{"compound": "Ca6GeO8", "space_group": "Fm-3m, no. 225", "system": "(100) surface, top layer Ca2GeO4, then O, from the bulk band edges", "method": "r²SCAN", "ionization potential [eV]": 4.98}
{"compound": "Cu2HgSnTe2Se2", "space_group": "C2", "system": "interstitial H, in the growth that favours it most", "method": "r²SCAN+rVV10 with HSE06 band edges", "formation energy (EF = Eg/2) [eV]": 1.40}
{"compound": "α-Al2O3", "space_group": "R-3c, no. 167", "system": "complex of O-site Cl and Al-site Zn", "method": "r²SCAN", "(+/2+) thermodynamic transition level above the valence band edge [eV]": -0.21, "(0/+) thermodynamic transition level above the valence band edge [eV]": 0.22}
{"compound": "Al2GeO4F2", "space_group": "Pnma, no. 62", "system": "H in an interstitial position, under the most favorable growth conditions for the defect", "method": "r²SCAN with HSE06 band edges", "formation energy (EF = Eg/2) [eV]": 1.05}